Computed values

Calculations on MnNbP [P-62m, No. 189] with r²SCAN yield a Mn–P nearest-neighbor distance of 2.36 Å and a Nb–P nearest-neighbor distance of 2.60 Å.

Calculations on VAlO3 [P21/m, No. 11] with r²SCAN+U yield a bulk modulus B of 137 GPa.